Relaxed structures from a DFT study of atomic H adsorbed on Si-terminated IrSi(011) (axes b < a < c) precovered with 8.9 I per nm²

They can include metastable forms and reference structures, such as a clean host or a free molecule. Learned potentials proposed many of the starting structures, and made any amorphous part.

A slab (HI14Ir48Si48), relaxed in rev-vdW-DF2 with the first 48 atoms held:
111
Lattice="13.176 0 0 -5.5698 11.9409 0 0 0 22.5" pbc="T T F"
Si 6.923 2.416 6
Si -0.296 2.818 6
Si 2.237 5.401 6
Si 8.194 5.803 6
Si -2.449 8.386 6
Si 3.507 8.788 6
Si 6.04 11.371 6
Si -1.179 11.774 6
Ir 0.398 0.6 6.788
Ir 4.62 2.107 6.788
Ir 8.888 3.585 6.788
Ir -0.066 5.092 6.788
Ir 4.201 6.571 6.788
Ir 8.423 8.078 6.788
Ir -0.485 9.556 6.788
Ir 3.737 11.063 6.788
Ir 6.696 0.194 7.05
Ir 10.963 1.672 7.05
Ir 2.009 3.179 7.05
Ir 6.277 4.657 7.05
Ir -2.677 6.164 7.05
Ir 1.59 7.643 7.05
Ir 5.812 9.15 7.05
Ir -3.096 10.628 7.05
Si 2.703 0.961 7.837
Si 8.66 1.364 7.837
Si 11.193 3.947 7.837
Si 3.973 4.349 7.837
Si 6.506 6.932 7.837
Si -0.713 7.334 7.837
Si 1.82 9.917 7.837
Si 7.777 10.319 7.837
Si 12.434 0.724 8.916
Si 5.215 1.126 8.916
Si 7.747 3.709 8.916
Si 0.528 4.111 8.916
Si 3.061 6.694 8.916
Si 9.018 7.096 8.916
Si -1.625 9.68 8.916
Si 4.331 10.082 8.916
Ir 10.131 0.415 9.704
Ir 1.222 1.894 9.704
Ir 5.444 3.401 9.704
Ir 9.712 4.879 9.704
Ir 0.758 6.386 9.704
Ir 5.025 7.864 9.704
Ir -3.929 9.371 9.704
Ir 0.339 10.849 9.704
Ir 2.423 8.94 9.947
Ir 6.637 10.463 9.917
Ir 3.32 0.018 10.001
Ir 7.531 1.52 10.027
Ir -1.362 2.994 9.973
Ir 2.856 4.514 10.02
Ir 7.145 5.988 10.034
Ir -1.838 7.478 9.967
Si 9.537 2.659 10.714
Si -1.176 5.279 10.728
Si 4.871 5.65 10.738
Si 7.26 8.301 10.732
Si 3.5 2.3 10.769
Si 0.153 8.624 10.759
Si 2.616 11.226 10.754
Si -4.567 11.62 10.756
Si 0.127 2.024 11.839
Si 8.605 5.001 11.839
Si 1.371 5.452 11.841
Si -3.249 8.412 11.783
Si -0.734 11.038 11.841
Si 6.042 2.481 11.856
Si 3.956 8.065 11.858
Si 5.206 11.405 11.852
Ir 11.021 1.715 12.598
Ir 2.051 3.232 12.631
Ir -2.625 6.202 12.63
Ir 1.625 7.73 12.618
Ir -3.043 10.716 12.593
Ir 6.763 0.257 12.677
Ir 6.299 4.727 12.688
Ir 7.931 7.244 12.743
Ir 5.898 9.226 12.68
Ir 8.385 2.763 12.798
Ir -0.569 4.297 12.792
Ir 3.674 5.771 12.761
Ir -0.979 8.783 12.845
Ir 3.261 10.257 12.759
Ir 7.534 11.788 12.833
Ir 4.107 1.328 12.853
Si 8.22 9.516 13.395
Si 9.098 0.546 13.605
Si 10.393 3.865 13.647
Si 5.677 6.972 13.648
Si 1.02 9.896 13.645
Si 1.858 0.927 13.723
Si 4.262 3.616 13.689
Si -0.4 6.583 13.652
H 11.409 1.534 14.138
I 5.481 0.606 15.045
I 0.708 3.53 14.994
I 7.218 3.69 15.021
I 9.208 6.566 14.993
I 2.625 6.848 14.973
I -2.336 9.677 15.028
I 6.671 10.415 15.257
I 9.271 0.316 16.129
I 10.539 3.606 16.275
I 4.034 3.696 16.307
I -0.633 6.605 16.291
I 5.875 7.033 16.258
I 1.2 9.686 16.281
I 1.861 0.604 16.377

A slab (HI14Ir48Si48), relaxed in rev-vdW-DF2 with the first 48 atoms held:
111
Lattice="13.176 0 0 -5.5698 11.9409 0 0 0 22.5" pbc="T T F"
Si 6.923 2.416 6
Si -0.296 2.818 6
Si 2.237 5.401 6
Si 8.194 5.803 6
Si -2.449 8.386 6
Si 3.507 8.788 6
Si 6.04 11.371 6
Si -1.179 11.774 6
Ir 0.398 0.6 6.788
Ir 4.62 2.107 6.788
Ir 8.888 3.585 6.788
Ir -0.066 5.092 6.788
Ir 4.201 6.571 6.788
Ir 8.423 8.078 6.788
Ir -0.485 9.556 6.788
Ir 3.737 11.063 6.788
Ir 6.696 0.194 7.05
Ir 10.963 1.672 7.05
Ir 2.009 3.179 7.05
Ir 6.277 4.657 7.05
Ir -2.677 6.164 7.05
Ir 1.59 7.643 7.05
Ir 5.812 9.15 7.05
Ir -3.096 10.628 7.05
Si 2.703 0.961 7.837
Si 8.66 1.364 7.837
Si 11.193 3.947 7.837
Si 3.973 4.349 7.837
Si 6.506 6.932 7.837
Si -0.713 7.334 7.837
Si 1.82 9.917 7.837
Si 7.777 10.319 7.837
Si 12.434 0.724 8.916
Si 5.215 1.126 8.916
Si 7.747 3.709 8.916
Si 0.528 4.111 8.916
Si 3.061 6.694 8.916
Si 9.018 7.096 8.916
Si -1.625 9.68 8.916
Si 4.331 10.082 8.916
Ir 10.131 0.415 9.704
Ir 1.222 1.894 9.704
Ir 5.444 3.401 9.704
Ir 9.712 4.879 9.704
Ir 0.758 6.386 9.704
Ir 5.025 7.864 9.704
Ir -3.929 9.371 9.704
Ir 0.339 10.849 9.704
Ir 3.332 0.011 9.922
Ir -1.854 7.475 9.911
Ir 7.536 1.526 10.013
Ir -1.348 2.999 10.027
Ir 2.854 4.494 9.973
Ir 7.132 5.991 10.031
Ir 2.439 8.967 10.005
Ir 6.649 10.504 10.033
Si 3.515 2.278 10.726
Si 9.555 2.647 10.736
Si -1.22 5.309 10.723
Si 7.294 8.3 10.715
Si 0.117 8.63 10.748
Si -4.486 11.598 10.715
Si 4.847 5.623 10.764
Si 2.606 11.253 10.755
Si 0.092 1.98 11.833
Si 6.026 2.429 11.845
Si 1.42 5.391 11.782
Si 3.942 8.006 11.843
Si -0.811 10.941 11.846
Si 8.619 4.977 11.858
Si -3.315 8.369 11.859
Si 5.129 11.405 11.855
Ir -3.136 10.665 12.497
Ir 6.719 0.198 12.619
Ir 2.05 3.171 12.598
Ir -2.596 6.168 12.631
Ir 1.618 7.698 12.587
Ir 10.949 1.719 12.684
Ir -0.561 4.217 12.734
Ir 6.271 4.671 12.671
Ir 7.914 7.106 12.705
Ir 5.891 9.169 12.657
Ir 4.089 1.249 12.788
Ir 8.331 2.74 12.756
Ir 3.684 5.764 12.831
Ir -1.004 8.766 12.804
Ir 3.213 10.228 12.82
Ir 7.442 11.702 12.759
Si -0.298 6.497 13.389
Si 4.263 3.544 13.644
Si 10.361 3.939 13.647
Si 8.2 9.488 13.564
Si 8.924 0.58 13.679
Si 1.902 0.766 13.653
Si 5.696 6.854 13.666
Si 0.937 9.844 13.697
H 8.375 7.162 14.242
I 5.354 0.472 14.985
I 11.899 0.663 15.007
I 0.72 3.519 14.966
I 7.288 3.776 14.995
I 2.332 6.643 15.013
I 4.573 9.52 15.017
I -1.806 7.44 15.256
I 8.359 9.267 16.104
I 10.555 4.038 16.247
I 2.039 0.579 16.29
I 8.721 0.668 16.298
I 4.034 3.582 16.283
I 5.854 6.676 16.301
I 0.996 9.523 16.357

A slab (I14Ir48Si48), relaxed in rev-vdW-DF2 with the first 48 atoms held:
110
Lattice="13.176 0 0 -5.5698 11.9409 0 0 0 22.5" pbc="T T F"
Si 6.923 2.416 6
Si -0.296 2.818 6
Si 2.237 5.401 6
Si 8.194 5.803 6
Si -2.449 8.386 6
Si 3.507 8.788 6
Si 6.04 11.371 6
Si -1.179 11.774 6
Ir 0.398 0.6 6.788
Ir 4.62 2.107 6.788
Ir 8.888 3.585 6.788
Ir -0.066 5.092 6.788
Ir 4.201 6.571 6.788
Ir 8.423 8.078 6.788
Ir -0.485 9.556 6.788
Ir 3.737 11.063 6.788
Ir 6.696 0.194 7.05
Ir 10.963 1.672 7.05
Ir 2.009 3.179 7.05
Ir 6.277 4.657 7.05
Ir -2.677 6.164 7.05
Ir 1.59 7.643 7.05
Ir 5.812 9.15 7.05
Ir -3.096 10.628 7.05
Si 2.703 0.961 7.837
Si 8.66 1.364 7.837
Si 11.193 3.947 7.837
Si 3.973 4.349 7.837
Si 6.506 6.932 7.837
Si -0.713 7.334 7.837
Si 1.82 9.917 7.837
Si 7.777 10.319 7.837
Si 12.434 0.724 8.916
Si 5.215 1.126 8.916
Si 7.747 3.709 8.916
Si 0.528 4.111 8.916
Si 3.061 6.694 8.916
Si 9.018 7.096 8.916
Si -1.625 9.68 8.916
Si 4.331 10.082 8.916
Ir 10.131 0.415 9.704
Ir 1.222 1.894 9.704
Ir 5.444 3.401 9.704
Ir 9.712 4.879 9.704
Ir 0.758 6.386 9.704
Ir 5.025 7.864 9.704
Ir -3.929 9.371 9.704
Ir 0.339 10.849 9.704
Ir -1.358 2.994 9.905
Ir 2.426 8.943 9.942
Ir 6.637 10.467 9.916
Ir 3.322 0.019 10.003
Ir 7.539 1.532 10.046
Ir 2.853 4.514 10.014
Ir 7.144 5.99 10.03
Ir -1.832 7.479 9.979
Si 9.575 2.642 10.73
Si -1.17 5.256 10.745
Si 4.867 5.651 10.738
Si 7.261 8.303 10.731
Si 3.491 2.302 10.771
Si 0.158 8.626 10.755
Si 2.623 11.229 10.76
Si -4.567 11.627 10.756
Si 0.1 2.034 11.85
Si 8.597 4.995 11.838
Si 1.362 5.449 11.843
Si -3.252 8.406 11.786
Si -0.73 11.041 11.844
Si 6.032 2.478 11.859
Si 3.951 8.075 11.858
Si 5.211 11.435 11.874
Ir 10.97 1.793 12.525
Ir 2.043 3.23 12.631
Ir -2.637 6.188 12.631
Ir 1.625 7.741 12.597
Ir -3.046 10.716 12.595
Ir 6.765 0.253 12.689
Ir 6.278 4.737 12.682
Ir 7.929 7.246 12.743
Ir 5.897 9.23 12.669
Ir 8.345 2.768 12.787
Ir -0.563 4.323 12.838
Ir 3.663 5.778 12.759
Ir -0.982 8.775 12.843
Ir 3.274 10.271 12.766
Ir 7.511 11.796 12.819
Ir 4.103 1.328 12.856
Si 8.214 9.521 13.392
Si 9.142 0.575 13.608
Si 5.67 6.979 13.642
Si 1.029 9.897 13.64
Si 1.84 0.926 13.722
Si 4.251 3.62 13.689
Si 10.406 3.819 13.669
Si -0.408 6.587 13.676
I 5.478 0.613 15.048
I 0.675 3.464 15.015
I 7.218 3.703 15.014
I 9.208 6.564 14.99
I 2.567 6.787 14.965
I -2.323 9.673 15.018
I 6.666 10.446 15.239
I 9.297 0.339 16.135
I 5.839 7.066 16.243
I 10.523 3.62 16.311
I 4.032 3.701 16.306
I -0.651 6.621 16.322
I 1.235 9.693 16.267
I 1.882 0.569 16.387
